Simulation summary

r2SCAN+rVV10 predicts that Pb4CdS5(001) surface [I4/m] (11.7 Å film) has a theoretical Eg of 1.80 eV.
SOGGA gives Mo_Zr in orthorhombic strontium zirconium oxide [Pnma] (25% Mo) (remark: doubtful: the moment doesn't fit the electron count, so bands are partly filled on this k-mesh) a theoretical largest spacing between adjacent energy levels near the Fermi level of 1.886 eV and a theoretical gap between the highest occupied and lowest unoccupied levels of 0.000 eV.
LDA predicts that Vac_K^{0} (16-fold site) in K8Na3Tl13 [R-3m] (24-atom cell, from the pure elements) (remark: doubtful: it includes the strain energy of another functional's geometry) has a formation energy of 1.15 eV.
HSE06+D3 predicts that a two-dimensional structure of Hf3S2Se3Te [Cm] (2 layers) has an average nearest-neighbour interatomic distance of 2.609 Å, a thickness excluding van der Waals radii of 9.969 Å and an average interlayer spacing of 6.497 Å.
r²SCAN gives Cr_Si^{0} in Cr5MnSi2 [P-4m2] (32-atom cell) a mean radial shift ⟨Δr⟩ of the defect's first neighbours (negative if inward) of 0.002 Å and a maximum host-atom displacement of 0.018 Å.
r²SCAN gives Zn_Si (site 4 of 4) in NbW3Si8 [P4/mmm] (1 in 32) a substitution energy of 1.17 eV.
TM gives Vac_F^{0} in AcCN2F [P21/m] (40-atom cell) a net μ_spin per cell of 1 Bohr magnetons and a maximum atom-resolved spin moment of 0.085 Bohr magnetons.
SevenNet-l3i5 (machine-learned potential) predicts that FeBi2F8 [C2/m] (remark: without LO-TO splitting) has a highest Γ-point phonon frequency of 517 cm^-1.
OFR2 gives Ga_Zn (6-fold site) in Nb6Zn7 [R-3m] (1 in 28) a density of states N(E) averaged over approximately EF ± 0.4 eV of 0.623 states/eV per atom.
r²SCAN predicts that the (10-10) surface of Sc2Mn3Ge [P63/mmc] (12.7 Å film) has a magnetization M of 1.02 μB/atom.
BLYP gives Cl_O (next to 2 Ti) in Sr3NbTi2O9 [P-3m1] (1 in 27) (remark: doubtful: it includes the strain energy of another functional's geometry) a substitution energy of 3.68 eV.
PBEsol+DMFT gives W2MoVS8 [Imm2] a largest long-lived d-shell local moment in the paramagnetic state of 0.271 Bohr magnetons and a max. instantaneous d moment of 1.791 Bohr magnetons.
SCAN+rVV10 gives a (110) slab of Nb2RuTe4 (about 11 Å thick (on the ordered crystal's own axes)) a theoretical Eg of 0.00 eV.
PET-OMAD-S (machine-learned potential) gives cubic dicalcium stannide a ΔEf of -0.64 eV atom⁻¹.
GGA-PBEsol predicts that NaLi4NBr2 [R-3m] has a softest optical mode frequency at q = 0 (negative if unstable) of 68.95 cm^-1.
optB86b-vdW predicts that Sc_Zr in zirconium pentatelluride [Cmcm] (1 in 6) (remark: doubtful: it includes the strain energy of another functional's geometry) has a substitution energy of 0.05 eV.